DFT results

crystal & symmetry & method & result \\
\hline
Mg2Al2FeS6 & C2/m & r2SCAN & ρ 3.018 g/cm^3; avg. NN distance r_NN 2.427 Å; cell length a 6.114 Å; b-axis length 10.69 Å; lattice parameter c 6.255 Å; conventional unit-cell parameter β 109.2 degrees \\
triclinic Na2Sb2TeSe3 & P1 & HSE06 & ρ 4.693 g/cm^3; avg. NN distance r_NN 2.718 Å; cell length a 6.048 Å; b-axis length 6.273 Å; lattice parameter c 7.358 Å; average nearest-neighbor distance at the 6-coordinate Na site 3.127 Å \\
CdZn5Se4Te2 & P31m & HSE06 & ρ 5.389 g/cm^3; avg. NN distance r_NN 2.516 Å; cell length a 7.236 Å; lattice parameter c 6.866 Å; average nearest-neighbor distance at the 4-coordinate Cd site 2.676 Å \\
cubic VNbFe4 & F-43m & r2SCAN & ρ 7.761 g/cm^3; avg. NN distance r_NN 2.535 Å; cell length a 6.799 Å; average nearest-neighbor distance at the 16-coordinate Nb site 2.851 Å \\